| Crystal | Space group | System | Functional | Remark | ¹⁸³W isotropic hyperfine coupling constant [MHz] |
|---|---|---|---|---|---|
| monoclinic HfO₂ | - | vacancy-W pair (VHf–WHf), charge -3, spin 1/2, about C1 symmetry, nucleus: W with 7 O at 1.81 to 2.31 Å, part of the defect and with the most spin | DD-PBE0 on HSE06 geometries | transition-metal guests' couplings missed their lab check; much of the isotropic part may be the PAW potential's error; the PAW potential made test molecules' isotropic parts too large; the orbital term is left out, and may be large; the isotropic part lacks core polarization | -201 |
| HfZrO₄ | Pc, no. 7 | vacancy-W pair (VHf–WHf), polar orthorhombic phase, Hf and Zr in alternate (001) planes, charge -3, spin 1/2, about C1 symmetry, nucleus: W with 7 O at 1.82 to 2.32 Å, part of the defect and with the most spin | PBEsol on HSE06 geometries | transition-metal guests' couplings missed their lab check; much of the isotropic part may be the PAW potential's error; the PAW potential made test molecules' isotropic parts too large; the orbital term is left out, and may be large; the isotropic part lacks core polarization | -111 |
| zinc-blende GaAs | F-43m | W on Ga's site, charge 0, spin 1/2, about D2d symmetry, nucleus: W with 4 As at 2.45 Å, part of the defect and with the most spin | DD-PBE0 on HSE06 geometries | transition-metal guests' couplings missed their lab check; the ground state is unsure; much of the isotropic part may be the PAW potential's error; the PAW potential made test molecules' isotropic parts too large; the orbital term is left out, and may be large; the isotropic part lacks core polarization | -55.1 |